DFT results

## BeCdSeTe in Pmm2, +1.5% uniaxial strain along [001]
r2SCAN results
cell volume per atom: 25.6 Å^3/atom

## CsLi2RhCl6 in R-3
PBEsol results
K0: 17 GPa

## MgTl2S4 (magnesium thallium sulfide) in #166
rVV10 results
Hill-averaged shear modulus GH: 13.84 GPa
Hill Young's modulus EH: 36.88 GPa
single-crystal elastic constant C11: 65.67 GPa
single-crystal elastic constant C12: 32.40 GPa
single-crystal elastic constant C13: 18.99 GPa
single-crystal elastic constant C33: 60.70 GPa

## Na2In3Br4Cl in #12
HSE06 results
remark: doubtful: it includes the strain energy of another functional's geometry
excess enthalpy over a mechanical mixture of C2/m Na2In3Br5 and C2/m Na2In3Cl5: 5.593 meV/atom